transition-state theory on HSE06-D3(BJ)//r²SCAN+rVV10 gives the reaction O-H* + MoCp2H2 → O-MoH(C5H5)2* + H2 (MoCp2H2 = bis(cyclopentadienyl)dihydridomolybdenum) at a full inhibitor layer of bis(dimethylamino)dimethylsilane (bound by SiMe2(NMe2)2 + H* → SiC4H12N* + C2H7N; 2.1 per nm²), less one molecule per cell, on amorphous SiO2 with 4.1 OH per nm² (1.45 nm² cell, gas at 10 Pa) (remark: not checked against measurements; a spectator ligand has slipped on or left its metal; includes a rearrangement of the surface; one patch of a glass that a learned potential made; the reference layer relaxed to a lower form; the slab has a lower form; with estimated vibrations) a log10 of the net rate per site in s⁻¹ at 150 °C, for this reaction in the absence of competing ones of -23.4, a log10 of the net rate per site in s⁻¹ at 250 °C, for this reaction in the absence of competing ones of -19.0 and a log10 of the net rate per site in s⁻¹ at 350 °C, for this reaction in the absence of competing ones of -16.0. transition-state theory on optB88-vdW//r²SCAN+rVV10 predicts that the reaction [C2H3O2]* + Ru(EtCp)(dmpd) → dmpd* + [C2H3O2]Ru(EtCp) (Ru(EtCp)(dmpd) = (2,4-dimethylpentadienyl)(ethylcyclopentadienyl)ruthenium) at a full inhibitor layer of acetic acid (bound by AcOH + NH2* → C2H3O2* + NH3; 4.3 per nm²) on a-Si3N4 with 4.3 NH2/nm² and 4.3 NH/nm² (1.16 nm² cell, gas at 10 Pa) (remark: not checked against measurements; from a constrained structure, not a true saddle; its edge-sharing tetrahedra may be unusually reactive; one patch of a glass that a learned potential made; the final products' energy is unknown; the slab has a lower form; with estimated vibrations) has a log10 of the net rate per site in s⁻¹ at 150 °C, for this reaction in the absence of competing ones of -54.6, a log10 of the net rate per site in s⁻¹ at 250 °C, for this reaction in the absence of competing ones of -44.3 and a log10 of the net rate per site in s⁻¹ at 350 °C, for this reaction in the absence of competing ones of -37.3. transition-state theory on r²SCAN+rVV10 gives the reaction O-H* + MoCl5 → O-MoCl4* + HCl at a full inhibitor layer of butylphosphonic acid (bound by BuPO3H2 + OH* → PC4H10O3* + H2O; 3.3 per nm²), less one molecule per cell, on amorphous HfO2 with 6.7 OH per nm² (1.19 nm² cell, gas at 10 Pa) (remark: not checked against measurements; a product has no bond to the surface, and might desorb; from a constrained structure, not a true saddle; one patch of a glass that a learned potential made; the separated products may be too high; with estimated vibrations) a log10 of the net rate per site in s⁻¹ at 250 °C, for this reaction in the absence of competing ones of 4.1, a log10 of the net rate per site in s⁻¹ at 400 °C, for this reaction in the absence of competing ones of 3.9 and a log10 of the net rate per site in s⁻¹ at 550 °C, for this reaction in the absence of competing ones of 3.1. transition-state theory on optB88-vdW//r²SCAN+rVV10 predicts that the reaction CoCp(CO)2 → Co(C5H5)(CO)* + CO* (CoCp(CO)2 = dicarbonyl(cyclopentadienyl)cobalt) at a full inhibitor layer of aniline (bound by aniline → C6H6N* + ½ H2; 1.9 per nm²), less one molecule per cell, on Ru(0001) (clean surface) (1.57 nm² cell, gas at 10 Pa) (remark: not checked against measurements; the product can fall back, so it assumes a further step that takes 1 s; with estimated vibrations) has a log10 of the net rate per site in s⁻¹ at 150 °C, for this reaction in the absence of competing ones of 4.3, a log10 of the net rate per site in s⁻¹ at 250 °C, for this reaction in the absence of competing ones of 4.1 and a log10 of the net rate per site in s⁻¹ at 350 °C, for this reaction in the absence of competing ones of 3.7. transition-state theory on r²SCAN+rVV10 predicts that the reaction C2H5S* → C2H5* + S* at a full inhibitor layer of ethanethiol (bound by EtSH → C2H5S* + ½ H2; 6.1 per nm²) on W(110) (clean surface) (1.48 nm² cell) (remark: this method missed its lab check on layers' densities and losses; other bonds change too; the loss may only thin the layer; the product can fall back, so it assumes a further step that takes 1 s; the products may lie far above their lowest places) has a log10 of the net rate per site in s⁻¹ at 150 °C, for this reaction in the absence of competing ones of 5.0, a log10 of the net rate per site in s⁻¹ at 250 °C, for this reaction in the absence of competing ones of 4.0, a log10 of the net rate per site in s⁻¹ at 350 °C, for this reaction in the absence of competing ones of 3.4 and a log10 of the net rate per site in s⁻¹ at 450 °C, for this reaction in the absence of competing ones of 2.9. transition-state theory on optB88-vdW//r²SCAN+rVV10 predicts that the reaction Mo(CO)6 → Mo(CO)5* + CO at a full inhibitor layer of hexanethiol (bound by HexSH + OH* → C6H13S* + H2O; 4.5 per nm²), less one molecule per cell, on amorphous Al2O3 with 7.2 OH per nm² (1.11 nm² cell, gas at 10 Pa) (remark: not checked against measurements; from a constrained structure, not a true saddle; one patch of a glass that a learned potential made; the slab has a lower form; with estimated vibrations) has a log10 of the net rate per site in s⁻¹ at 150 °C, for this reaction in the absence of competing ones of -25.4, a log10 of the net rate per site in s⁻¹ at 250 °C, for this reaction in the absence of competing ones of -20.6 and a log10 of the net rate per site in s⁻¹ at 350 °C, for this reaction in the absence of competing ones of -17.4.